4H-carborundum, Si(C)–N(C) complex, 4H polytype, charge +1, on the C site with 4 Si at 1.89 Å and the C site with 4 Si at 1.88 to 1.90 Å, atom: Si with 4 Si at 2.14 to 2.16 Å, part of the defect | r2SCAN ΔSCF (remark: such values missed their lab check; the frozen core may make Si's shifts 10 to 20% too large) | Si 2p BE shift referenced to the mean over Si sites in the pristine host: -2.68 eV | initial-state component of the Si 2p XPS chemical shift, referenced to the mean of all silicon sites in the defect-free crystal: -2.40 eV | final-state term of the Si 2p CLS (referenced to the mean of all Si sites in the defect-free bulk): -0.28 eV
product complex of the gas-phase ligand exchange Hf(N(CH3)2)3Cp + AlH3 → HfH(N(CH3)2)2Cp + AlH2(N(CH3)2), spin multiplicity 1 | ωB97X-D3(BJ) | entropy relative to the separated reactants at 298 K and 1 bar: -188.8 J/(mol K) | length of the additional N-Al bond between the two reactants: 1.92 Å | Mayer bond order (MBO) of the additional N–Al bond linking the reactants: 0.68 | Hirshfeld charge of the first reactant fragment: 0.23 e
Cl elimination from adsorbed PtCl2(CO)2 to adsorbed PtCl(CO)2 on Si-terminated PtSi(011) (lattice axes b < a < c) carrying 5.7 I/nm², supercell area of 1.58 nm² | harmonic transition-state theory on optB88-vdW//rev-vdW-DF2 (remark: the same calculation in rev-vdW-DF2 missed its lab check on clean surfaces' barriers; the surface itself rearranges; it may split as it lands; the barrier may be far too high, as the top wasn't joined to the reactant; no saddle, as the path falls straight to the products; may be too fast, as any rise to the separated fragments isn't counted) | decadic logarithm of the forward rate coefficient in s⁻¹ at 200 °C: 3.8 | decadic logarithm of the forward rate coefficient in s⁻¹ at 300 °C: 5.3 | decadic logarithm of the forward rate coefficient in s⁻¹ at 400 °C: 6.3
a-InGaZnO4 (cooling rate 3 K/ps), In atom (bonded to 5 O; 2.62 Å from the defect) (the lower in coupling of 2 such) at interstitial H (charge +1; as a hydroxyl; nearest metals In at 2.6 Å, In at 2.6 Å, In at 2.6 Å, Zn at 2.7 Å and Zn at 3.0 Å) | LAK on r2SCAN geometries (remark: such values missed their lab check, which had only other elements; a learned potential made the glass) | QCC C_Q for In-115: -215 MHz
perovskite CaTiO3 with 2 Bi for Ca and 2 Sc for Ti in 8 formula units, one quasi-random cell, stress-free | r2SCAN+rVV10 (remark: not checked against measurements; the perovskite cell's tilts and polarity may come from its cation order) | formation energy relative to 0.75 perovskite CaTiO3 + 0.25 perovskite BiScO3: 94.0 meV per formula unit
gallium monoarsenide, H(i)–O(As) complex, net spin moment: 0 μB for charge +2, 1 μB for charge +1 | HISS (remark: one charge is never the lowest (negative U); such values missed their lab check) | relaxation energy in charge state +2, from the equilibrium geometry of charge state +1: 0.61 eV | relaxation energy in charge state +1, from the equilibrium geometry of charge state +2: 0.56 eV
germanium–germanium bond cleavage of Ge(OGeH3)3–GeH3 by HF2⁻ in water, modelling germanium under its native oxide, 3 extra explicit H2O, [etchant] = 1 M, associative pathway | r2SCAN-D4/SMD//B3LYP-D4 (remark: this method missed its lab check) | ΔGRC relative to isolated reactants (T = 25 °C): 15.2 kJ mol⁻¹ | ΔG_TS1 relative to the sum of the isolated reactants (Ge–F bond making, T = 25 °C): 53.6 kJ mol⁻¹ | Gibbs free energy of the first intermediate (adduct) relative to the separated reactants at 25 °C: 24.9 kJ mol⁻¹ | Gibbs energy of the 2nd intermediate with respect to the infinitely separated reactants at 25 °C (bond ruptured, new group attached to the centre): 126.0 kJ mol⁻¹ | ΔG(TS3, H transfer) vs. separated reactants at 25 °C: 120.8 kJ mol⁻¹ | Gibbs free energy change from the separated reactants to the product complex at 25 °C: -10.9 kJ mol⁻¹
rhodium interstitial in amorphous Zr2Al2O7, in charge state -1, EF = (E_VBM + E_CBM)/2, averaged over the most favourable site per cell | HSE06 on r2SCAN geometries (remark: not checked against measurements; a learned potential made the glass) | insertion energy relative to an isolated Rh atom: -0.80 eV
AlN(10-10), with one NH2 on each top Al and one H on each top N, C atom (bonded to 3 H and Ga; C-Ga 2.00 Å; one of 2 alike) of intact adsorbed GaMe3, coverage 1.08 per nm² | r2SCAN+rVV10 | d_C-H: 1.09 Å | z coordinate relative to the highest non-hydrogen atom of the slab without adsorbate: 1.7 Å
amorphous SiO2 film surface carrying 4.1 fluorine atoms per nm², etch step (*O)3SiF + H(g) → (*O)2SiHF + *O• (H• breaking the Si-O back bond, from the Si side), site with one Si atom initially bonded to one F (1.56 Å) and three O (1.61, 1.62, 1.63 Å), 1.45 nm² surface cell | r2SCAN+rVV10 (remark: one patch of a glass that a learned potential made; one site of one small amorphous model; the surface is metastable, as it has a lower form) | length of the newly formed Si-H bond in the product: 1.46 Å
tantalum(III) nitride (P-62m), Pd(i) diffusion | r²SCAN | Bader charge on Pd at the saddle point: -0.43 e | local magnetic moment on Pd in the transition state: 0 Bohr magnetons | transition-state relaxation volume: 20.6 Å³ | shortest Pd-N interatomic distance at the saddle point: 1.96 Å | shortest Pd-Ta interatomic distance at the saddle point: 2.18 Å
CuAu-I ordered InGaAs2, V(Ga)–Sn(In) complex, ordered alloy, ground-state structure in each charge state | HSE (remark: not checked against measurements) | minimum principal component of the elastic dipole tensor, charge state -2, Fermi level at the valence band maximum (positive for expansion): -7.0 eV | P2 (principal elastic dipole components ordered P1 ≤ P2 ≤ P3, positive = expansive), q = -2, EF = E_VBM: -6.5 eV | elastic dipole tensor, max. principal value (q = -2, EF at VBM, > 0 for expansion): -4.1 eV
O2/Ir(211) with 1.6 EtCp nm⁻² preadsorbed, supercell area of 1.82 nm² | optB88-vdW//rev-vdW-DF2 (remark: the same calculation in rev-vdW-DF2 missed its lab check on clean surfaces; an adsorbed state may be short-lived; only a state on top of the layer, and a chemisorbed one may have been missed; it may split as it lands) | adsorption energy E_ads (negative = bound): -0.27 eV
monoclinic zirconium(IV) oxide (P21/c), H(i)–La(Zr) complex, charge -1, spin 1/2, about C1 symmetry, nucleus: Zr with 7 O at 2.04 to 2.26 Å, 3.34 Å from the atom with the most spin | HSE (remark: hardly checked against measurements for such a metal; this charge is never the stable one; much of the isotropic part may be the PAW potential's error; the isotropic part is numerically unsure by about 3 MHz; the orbital term is left out, and may be large; the isotropic part lacks core polarization) | ⁹¹Zr isotropic hyperfine coupling constant: 10.2 MHz
amorphous indium zinc oxide with an atomic In:Zn ratio of 1:3, 54 Zn atoms, quenched structure 6, no defects | r²SCAN (remark: not checked against measurements; a learned potential made the glass) | initial-state Zn 1s XPS shift (std. dev. over atoms): 0.30 eV | min. Zn 1s ΔEB (initial state, vs. mean): -0.53 eV | maximum initial-state Zn 1s binding-energy shift relative to the mean over these atoms: 0.94 eV
H/Si(100)-(2×1) at 1 ML coverage (one H on each dimerized Si), band of the twist of CH2 bonded to C and Si (mixed with the rock of CH3 bonded to C; the higher in wavenumber of 2 such; one mode per cell) at the reacting site after the step Si-H* + Si(nPr)(OMe)3 → Si-Si(nPr)(OMe)2* + MeOH, 1.2 nm² surface cell | GGA-PBEsol (remark: not checked against measurements; the product may have lower forms) | IR intensity per cell with the field normal to the surface: 0.7 km/mol